Simulation summary

Cu3Al (P63/mmc)
functional: r2SCAN
volume per atom: 12.1 Å3/atom